Simulation summary

Crystal; Space group; Case; Theory; Remark; Result
clean (110) surface of InP following HBr adsorption to a coverage of 0.7 molecules/nm²; -; simulation cell with a 1.47 nm² cross-section parallel to the surface; r2SCAN+rVV10; -; "mean QTAIM (Bader) atomic charge in the starting surface, surface P subsequently bonded to 1 added H -0.82 e; mean net atomic charge (Bader) after modification, surface P with 1 added H neighbours -0.15 e; mean P–In back-bond length before modification, for back bonds that stay intact, surface P bonded to 1 of the added H 2.528 Å; mean P–In back-bond length after modification, intact back bonds of surface P bonded to 1 added H 2.579 Å"
Al3CuLa; #107; relaxed using the r2SCAN functional; PBEsol + Boltzmann transport with a constant mean free path; the same calculation in r2SCAN missed its lab check; "effective carrier density derived from the magnitude of the averaged Hall coefficient at 295 K 1.46 ×10²² cm⁻³; ratio of Hall mobility to mean free path (in nm) at 295 K 2.11 cm²/(V s)"
isolated Tc⁰–Pb⁰ atom pair; -; lowest electronic state found, relative to the separated-atom limit; scalar-relativistic CCSD(T); not checked against measurements; "two-body interaction energy at 0.5 Å separation 4005.7 eV; two-body interaction energy at 0.6 Å separation 2219.8 eV; two-body interaction energy at 0.7 Å separation 1291.8 eV; two-body interaction energy at 0.8 Å separation 765.2 eV; two-body interaction energy at 0.9 Å separation 467.2 eV; two-body interaction energy at 1 Å separation 295.7 eV"
a free-standing (011) film of 8 cation layers cut from polar orthorhombic (Pca21) Hf0.5Zr0.5O2; -; polar axis c, Hf and Zr in alternate planes, with 1 NH3 taken up on each face per 37 Å² cell; LDA on r2SCAN+rVV10 geometries; "not checked against measurements; includes the effect of the field from its faces' net charge; it may have no barrier to the lower form; only metastable"; "surface excess energy per unit area relative to the parent crystal and gaseous NH3 at 0 K, averaged over both sides 1.220 J m-2; energy with respect to the bulk monoclinic (P21/c) phase and isolated NH3 at 0 K 400.1 meV per cation"
a rearranged form of bare monoclinic HfO2(001), after adsorbing 17.1 HF per nm²; -; 1.05 nm² cell; r2SCAN+rVV10; a rebuilt layer, which a real surface needn't reach; "mean QTAIM (Bader) atomic charge in the starting surface, surface Hf subsequently bonded to 3 added F 2.66 e; mean net atomic charge (Bader) after modification, surface Hf with 3 added F neighbours 2.81 e; mean Hf–O back-bond length before modification, for back bonds that stay intact, surface Hf bonded to 3 of the added F 2.151 Å; mean Hf–O back-bond length after modification, intact back bonds of surface Hf bonded to 3 added F 2.130 Å"
surface reaction CH3OH* + Cl* ⟶ CH3O* + HCl* on the Ni(111) slab; -; -; RPBE//rev-vdW-DF2; not checked against measurements; energy change of the surface reaction, each species adsorbed on its own 1.11 eV
gaseous WO2H⁺; -; cation of: hydridodioxotungsten; ωB97M-V//ωB97X-D3(BJ); -; spin multiplicity of the ground state 1
SiHCl3 adsorbed on bare TiN(100); -; coverage 0.86 per nm², intact; vdW-DF2; at best metastable, as a reacted form is lower in r2SCAN+rVV10; shortest bond length between an Si atom of the adsorbate and an N atom of the surface 1.72 Å
gas-phase reaction BiH2(hmds) → BiH + SiMe3(NHSiMe3); -; hmds: bis(trimethylsilyl)amido; ωB97M-V//PBE0-D3(BJ); "not checked against measurements; the products need a change of spin"; "one-step enthalpic barrier at 298 K 145.0 kJ mol⁻¹; single-step Gibbs free energy barrier at 298 K and 1 bar 144 kJ mol⁻¹; single-step Gibbs free energy barrier at 500 K and 1 bar 145 kJ mol⁻¹; single-step Gibbs free energy barrier at 700 K and 1 bar 146 kJ mol⁻¹"
(benzene)(1,3-cyclohexadiene)ruthenium adsorbed on bare RuAl(110); -; molecular adsorption, coverage 1.00 nm⁻²; vdW-DF2; "the same calculation in r2SCAN+rVV10 missed its lab check; partly dissociated, with a bond stretched by over 18%; at best metastable, as a reacted form is lower in r2SCAN+rVV10"; E_ads (negative for stable adsorption) -0.68 eV
isolated Cr⁰–Sb⁰ atom pair; -; different orbitals for different spins, lowest state found; scalar-relativistic r2SCAN; -; "expectation value of S² at a separation of 1.3 Å 8.77; expectation value of S² at a separation of 1.4 Å 8.85; expectation value of S² at a separation of 1.5 Å 8.86; expectation value of S² at a separation of 1.6 Å 4.04; expectation value of S² at a separation of 1.8 Å 4.26; expectation value of S² at a separation of 2 Å 4.64"
low-density amorphous InGaZnO4 (4.75 g/cm³); -; "O atom (bonded to 2 Ga and 1 Zn; 3.37 Å from the defect) at an O vacancy holding one H (charge -1; as H on metal; the missing O was bonded to 3 In; nearest metals In at 2.0 Å, In at 2.2 Å, In at 2.3 Å, Ga at 3.2 Å and Zn at 3.6 Å)"; r2SCAN; "such values missed their lab check; a learned potential made the glass; it may ionize in a larger cell; metals trap two of the electrons, and in HSE06 such forms are almost never as stable as charge +1"; "¹⁷O NMR quadrupolar coupling parameter C_Q 5.73 MHz; η (EFG) 0.34"
the gas-phase dissociative electron attachment e⁻ + GaCl2(dmae) → GaCl(dmae) + Cl⁻; -; dmae: 2-dimethylaminoethoxo; PBE0-D3(BJ)//ωB97X-D3(BJ); not checked against measurements; 0 K thermochemical threshold energy 0.97 eV
ZrO2 (Pca2₁) doped with Ti at 6.25% of the cation sublattice; -; (111)-oriented film at -3% epitaxial strain, biaxial, one Zr30Ti2O64 special quasirandom structure, uniform switching through the Pbcm phase, oxygen ions passing through the cation planes; HSE06 on r2SCAN+rVV10 geometries; not checked against measurements; ferroelectric switching barrier 116.9 meV per formula unit
Ag; #225; Ag-site Re at the (111) ISF; r2SCAN; -; "magnetic moment of Re at the site nearest the fault plane 2.31 μB; magnetic moment of Re far from the fault 2.18 μB"
CF2 adsorbed on a free monolayer of WS2; -; coverage 0.72 per nm², intact; ωB97M-V//r2SCAN+rVV10; not checked against measurements; E_ads (negative for stable adsorption) -0.16 eV